First-principles data

With r²SCAN, we obtain for the H-decorated V_O near the interface between the (001) face of monoclinic HfO2 and amorphous SiO2 (defect depth 1.5 Å from interface 1, host m-HfO2) (remark: one site in one model; the defect moves or rebonds away from this site; includes a wider rearrangement of the stack; not checked against measurements) an energy required to remove the H atom to a free neutral atom at fixed defect charge -1 of 3.21 eV.
Calculations on a •N≡Ga2Al dangling bond with an added H, near the interface of Si3N4 on polar-face Al0.25Ga0.75N (at a depth of 1.0 Å in Al0.25Ga0.75N, measured from interface 2 between its N face (000-1) and Si3N4) with r²SCAN (remark: one site in one model; a nearby site is lower; a lower state of another sort isn't counted; a lower structure may be missing; a form with H as a separate proton is probably lower; not checked against measurements) yield an energy required to remove the H atom to a free neutral atom at fixed defect charge 0 of 4.10 eV and an energy gain upon attaching an isolated hydrogen atom with the electron chemical potential at the VBM of Al0.25Ga0.75N of 4.10 eV.
With HISS, we obtain for an N dangling bond (backed by three Ga) with added H near the interface of Si3N4 on the polar faces of GaN (1.1 Å into the GaN from interface 2, the N face, (000-1), of GaN against Si3N4) (remark: one site in one model; a lower structure may be missing; not checked against measurements) an energy required to remove the H atom to a free neutral atom at fixed defect charge 0 of 4.93 eV, an energy gain upon attaching an isolated hydrogen atom with the electron chemical potential at the VBM of GaN of 4.93 eV, an E_bind(H) (isolated-atom reference, exothermic positive, EF at midgap of GaN) of 4.72 eV and a H binding energy relative to the gas-phase atom (positive when bound, electron chemical potential at the GaN CBM) of 2.69 eV.
With HSE, we obtain for a near-interface C–H complex (C on the Si site) in HfO2/Si(001) (3.2 Å into the silicon from its upper (001) interface with HfO2 (interface 1)) (remark: one site in one model; the passivant doesn't stay bonded at the defect; its depth differs with its charge; not checked against measurements) a binding energy relative to an isolated H atom with the Fermi level at the Si valence band maximum (positive = bound) of 3.41 eV and a binding energy relative to an isolated H atom with the Fermi level at Si midgap (positive = bound) of 2.84 eV.